Within r²SCAN+rVV10, cubic Ag3Sn in Pm-3m, No. 221 is found to have an a-axis plasma energy ħω_p of 8.22 eV, an unscreened plasma frequency along b of 8.22 eV, a Drude plasma frequency for E ∥ c of 8.22 eV and a max. eigenvalue of the ωp tensor of 8.22 eV.